Q: What does harmonic transition-state theory on rev-vdW-DF2 give for the reaction AlH(EtCp)* → AlH* + (EtCp)* on Al/Ni-terminated NiAl(110) (remark: this method missed its lab check on barriers)?
A: The log10(k_f/s⁻¹) at 200 °C is -2.7, the log10(k_f/s⁻¹) at 300 °C is 0.1, the log10(k_f/s⁻¹) at 400 °C is 2.0 and the 300 °C reverse rate constant per site at unit coverages, log10(k/s⁻¹) is 3.1.

Task: estimate the r²SCAN result for Al at the Mg position (Al_Mg) in Mg1 O1 in Fm3̄m, No. 225 (net charge +1 e) (remark: such values missed their lab check).
Answer: mean initial-state O 1s binding energy shift of 6 atoms at 2.0 Å from the defect centre, relative to the pristine crystal 0.80 eV

Task: estimate the r2SCAN ΔSCF result for the Mg–H complex (Mg_Ti–Hᵢ) in anatase (TiO₂) (charge -1, atom: O with 2 Ti at 1.86 Å and 1 Mg at 2.10 Å, 2.1 Å from the defect) (remark: such values missed their lab check).
Answer: binding-energy shift of the O 1s photoemission peak from its position in the defect-free material -0.38 eV, initial-state contribution to the O 1s core-level shift relative to the perfect crystal -0.47 eV and ΔE_B(O 1s) due to final-state effects (vs. the pristine host) 0.09 eV

Q: What does HSE06 give for a Ni interstitial (Niᵢ) in zinc-blende Ge₀.₅Si₀.₅ in F4̄3m, No. 216 (remark: a lower state may be missing; a charge may not be stable; this method missed its lab check)?
A: The maximum stable charge state is 1 e and the lowest stable defect charge state is 0.00 e.

Task: estimate the scalar-relativistic ωB97M-V result for an isolated neutral I–Tl atom pair (lowest state identified, atoms colliding head-on, vs. initial relative kinetic energy) (remark: not checked against measurements).
Answer: minimum approach distance at an energy of 300 eV 1.049 Å, minimum approach distance at an energy of 1000 eV 0.785 Å and minimum approach distance at an energy of 3000 eV 0.576 Å

Task: estimate the r²SCAN result for layered hexagonal (held flat) AlN with B on 16.7% of the cation sites, with the dopants filling adjacent basal planes in turn (stress-free, Al40B8N48 cell) (remark: not checked against measurements).
Answer: cell length a 3.182 Å and c 4.496 Å

Q: What does binary-encounter-Bethe (BEB) theory on Hartree-Fock orbitals with an ωB97M-V threshold give for gaseous Cu(hfac) (name: (hexafluoroacetylacetonato)copper) (remark: not checked against measurements; its ionization threshold is unsure; Hartree-Fock's electronic state may differ from DFT's)?
A: The maximum total electron ionization cross section σ_max is 17.9 Å² and the electron ionization (EI) cross-section peak energy is 118 eV.

Q: What does harmonic transition-state theory on optB88-vdW//rev-vdW-DF2 give for dissociation of adsorbed CH₃NHCH₂ into CH₃NHCH* and H* on Si-terminated CoSi₂(111) (remark: the same calculation in rev-vdW-DF2 missed its lab check on barriers)?
A: The log10(k_f/s⁻¹) at 200 °C is 9.3, the log10(k_f/s⁻¹) at 300 °C is 10.1, the log10(k_f/s⁻¹) at 400 °C is 10.7 and the 300 °C reverse rate constant per site at unit coverages, log10(k/s⁻¹) is 10.3.

Task: estimate the transition-state theory on rev-vdW-DF2//r2SCAN+rVV10 result for the reaction Si2Cl6 → Si(SiCl3)Cl2* + Cl* at a full inhibitor layer of aniline (bound by aniline → C6H6N* + ½ H2; 2.0 per nm²) on W(110) (clean surface) (cell footprint 1.48 nm², gas pressure set to 10 Pa) (remark: not checked against measurements; from a constrained structure, not a true saddle; other bonds change too; with estimated vibrations).
Answer: Arrhenius activation energy of the reaction from the adsorbed state at 400 °C 0.13 eV, log10 k_fwd (k_fwd in s⁻¹, adsorbed reactant) at 400 °C 12.2, log k_b (base 10, backward reaction, s⁻¹) at 400 °C 12.7 and log10 of the forward rate per site in s⁻¹ at 400 °C, ignoring the reverse reaction 4.1

Task: estimate the RPBE//r2SCAN+rVV10 result for initially clean Ni(111) after adsorption of 1.6 S atoms per nm² (surface unit cell of 0.62 nm²) (remark: its electronic state is in doubt; r2SCAN+rVV10 missed its lab check on level shifts).
Answer: Φ 5.03 eV and work function shift with respect to the unmodified surface 0.11 eV

Q: What does HSE06+rVV10 on r2SCAN+rVV10 geometries give for a single Zr atom adsorbed on unsupported monolayer h-BN with an O-substituted B vacancy (3 rim sites occupied by O) (remark: the same calculation in r2SCAN+rVV10 missed its lab check; the highest hop lies on one face, not in the crossing)?
A: The E_TS − E_free atom for penetration through the sheet is -0.08 eV and the energy at the through-sheet saddle point with respect to an adatom on the defect-free sheet is 1.03 eV.

Task: estimate the a mean-field microkinetic model on r2SCAN+rVV10//rev-vdW-DF2 (worse than guessing on published processes) result for thermal ALD of IrSi on Si-terminated IrSi(011) (axes b < a < c) from IrCl(CO)3, then SiH3Cl (doses: 10 Pa for 2 s then 100 Pa for 10 s, with 5 s purges) (remark: this model missed its lab check; growth from the precursor alone may be false; the model has no sink for the precursor's carbon, so any that stays limits growth; some by-products' volatility is assumed; unlimited, CVD-like growth from an endless supply of gas, off the film's composition; the amount may depend on the film's assumed reach).
Answer: net number of Ir atoms deposited per unit area per cycle at 400 °C 45 atoms/nm² and net number of Si atoms deposited per unit area per cycle at 400 °C 75 atoms/nm²

Task: estimate the PBE0-D3(BJ)//ωB97X-D3(BJ) result for gas-phase negative ion formation via e⁻ + SiCl₂(NCO) → SiCl(NCO)⁻ + Cl (remark: not checked against measurements).
Answer: thermochemical reaction threshold ΔE(0 K) 1.71 eV

Q: What does r2SCAN+rVV10//rev-vdW-DF2 give for the SiF₂CH₃–MoSi₂(110) adsorption system (tetragonal substrate, molybdenum/silicon surface termination) (remark: the same calculation in rev-vdW-DF2 missed its lab check)?
A: The E_f (vs. CH₄(g), SiH₄(g), HF(g), H₂(g)) is -3.41 eV.

Q: What does DD-PBE0 on HSE06 geometries give for Mg at the In position (Mg_In) in c-In₂O₃ (charge +1, spin 1, on the In site with 6 O at a mean 2.19 Å, about C1 symmetry, nucleus: O with 1 Mg at 2.20 Å and 2 In at 2.20 to 2.30 Å, with the most spin) (remark: a lower, rearranged state exists)?
A: The isotropic ¹⁷O hyperfine constant A_iso is -19.9 MHz, the A_dip(¹⁷O) (A∥ = A_iso + 2A_dip) is -58.7 MHz, the nuclear quadrupole coupling constant of ¹⁷O is -13.9 MHz and the integrated spin magnetization in the atom's Voronoi volume is 0.790 electrons.

Task: estimate the rev-vdW-DF2 result for an ordered monolayer of the aminosilane C16H37NSi (O-H* + R-SiMe2(NMe2) → O-SiMe2R* + HNMe2, R = dodecyl) on SiO₂(101) (α-cristobalite, 4.9 single Si-OH/nm²) (2.45 molecules/nm², 2 per cell) (remark: this kind of calculation missed its lab check; such changes were mostly too negative).
Answer: work function shift ΔΦ on coating (vacuum-level step, excluding band bending) -0.63 eV

Q: What does DLPNO-CCSD(T)/CBS//B3LYP-D4 plus ωB97M-V/SMD solvation give for the aqueous cleavage of the Si-Ge bond of SiH2F-GeH3 (a cluster model of SiGe) by OH⁻ (3 further explicit waters, etchant at 1 mol/L, associative path) (remark: this method missed its lab check)?
A: The relative Gibbs energy of the pre-reactive complex (25 °C, separated reactants as zero) is 35.8 kJ/mol, the relative Gibbs energy of intermediate 1 (adduct, 25 °C, separated reactants = 0) is -16.6 kJ/mol, the G(TS2) − G(separated reactants) for the Si–Ge bond-breaking step at 25 °C is -17.5 kJ/mol, the Gibbs free energy change at 25 °C from the separated reactants to the second intermediate, with the bond broken and a new group bonded to the central atom is -30.9 kJ/mol, the relative Gibbs energy of the third transition state (hydrogen transfer, 25 °C, separated reactants = 0) is -25.2 kJ/mol and the relative Gibbs energy of the post-reaction complex (25 °C, separated reactants as zero) is -103.6 kJ/mol.

Q: What does r²SCAN give for an O atom (bonded to 1 In, 2 Ga and 1 Zn; 2.80 Å from the defect) at an O vacancy (charge 0; the missing O was bonded to 1 In and 2 Zn; nearest metals In at 1.7 Å, Zn at 1.7 Å, Zn at 2.9 Å, Ga at 3.1 Å and Ga at 3.3 Å) in amorphous InGaZnO₄ with a low mass density of 5.24 g cm⁻³ (remark: such values missed their lab check; a learned potential made the glass)?
A: The ¹⁷O quadrupolar coupling constant C_Q is -3.34 MHz and the EFG asymmetry parameter η is 0.43.

Q: What does HSE06-D3(BJ)//r2SCAN+rVV10 give for the reaction N-AlMe(OiPr)* + N → N-AlMe(OCMe2)* + NH (hydrogen abstraction by a radical; following N-H* + AlMe2(OiPr) → N-AlMe(OiPr)* + CH4; the grafted Al is bonded to one N and one NH2 of the surface) on AlN(101̄0) passivated with one NH₂ group per top-layer Al and one H atom per top-layer N (0.93 nm² surface cell) (remark: not checked against measurements)?
A: The activation energy from the adsorbed state is 0.47 eV, the transition-state energy relative to the separated reactants is 0.38 eV, the E(TS) − E(adsorbed products) is 0.27 eV and the overall energy barrier including desorption (largest rise from any state to a subsequent one) is 0.47 eV.

Q: What does r2SCAN+rVV10 give for a zero-bias junction of FE Hf₀.₅Zr₀.₅O₂(111) (Pca2_1) with N-terminated WN(0001) on both sides (6 cation layers, ordered cation arrangement, NiAs-type WN pseudomorphic to the film, single ferroelectric domain, abrupt junctions, P relative to centrosymmetric cubic fluorite) (remark: not checked against measurements)?
A: The minimum in-plane principal strain applied to the electrode to match the film (positive for tension) is -4.6 % and the highest eigenvalue of the in-plane strain tensor of the electrode matched to the film (tension positive) is -2.0 %.

Task: estimate the PBEsol ΔSCF on r2SCAN+rVV10 geometries result for a C atom (in C6H15O3Si; bonded to 2 H, O and C; one of 3 alike) of the adsorbed product of the step O-H* + Si(OEt)4 → O-Si(OEt)3* + EtOH on hydroxyl-covered (0001) face of alpha-Al₂O₃ bearing 15.3 bridged OH groups per square nanometre (coverage 0.73 × 10¹⁴ cm⁻²) (remark: its lab check passed, but had no case like this; the product may have lower forms).
Answer: C 1s binding energy (referenced to the vacuum level of the adsorbate-free surface, calibrated to one measured line) 291.27 eV

Q: What does ωB97M-V//ωB97X-D3(BJ) give for gas-phase negative ion formation via e⁻ + BiOF → BiF⁻ + O (remark: not checked against measurements)?
A: The thermochemical reaction threshold ΔE(0 K) is 2.00 eV.

Task: estimate the ωB97M-V//r2SCAN+rVV10 result for the ligand transfer F* + GeCl4 → Cl* + GeFCl3, which hands Cl to a top Zr atom (originally bonded to 5 F and 3 O) on F-terminated m-ZrO₂(1̄11) (18.0 F nm⁻²) (surface unit cell of 1.33 nm²) (remark: not checked against measurements; the starting site has a lower form; the surface is metastable, as it has a lower form).
Answer: adsorption energy of the unreacted molecule (negative = exothermic) -0.52 eV, reaction energy ΔE = E(separated products) − E(separated reactants) 0.50 eV, final-state energy before desorption, relative to the separated reactants 0.18 eV and E_des of the gaseous product 0.31 eV

Q: What does HSE06 + Boltzmann transport with a constant mean free path give for Mg2 Ni3 P1 in R3̄m, No. 166 (after r2SCAN structural relaxation) (remark: the same calculation in r2SCAN missed its lab check; so anisotropic that a polycrystal's value can lie far from the mean)?
A: The Hall carrier density at 295 K from the absolute value of the average Hall coefficient is 2.88 ×10²² cm⁻³ and the 295 K Hall mobility per nm of MFP is 1.98 cm2/V·s.